layer of atomic H on the stepped Mo(321) surface, H coverage of 10.8 atoms/nm² by rev-vdW-DF2 (remark: this method missed its lab check on pure metals) => mean adsorption energy per H atom (H taken from gaseous ½ H2, negative if exothermic) -0.73 eV